DFT results

Formula  Symmetry  System  Functional  Remark  Result
Rb2NaRhBr6  P-3m1, trigonal  -  PET-MAD-S 1.6 (machine-learned potential)  -  mean atomic volume 32.8 Å^3/atom
MnCu2O5  C2/m, monoclinic  neutral Mn-on-Cu antisite (4-fold site), 32-atom supercell, referenced to the pure elements  HSE06  doubtful: it includes the strain energy of another functional's geometry  defect formation enthalpy ΔHf -9.90 eV
PbSnSTe  P21/m  (010) surface, 8.6 Å film  HSE12  -  E_vac − E_VBM 4.97 eV
Ag2GeS3  Imm2, orthorhombic  (100) facet, 7.6 Å thick layer  HSE06  -  ⟨dNN⟩ 2.276 Å; film thickness measured between the outermost atomic centers 6.482 Å; minimum nearest-neighbour distance 2.119 Å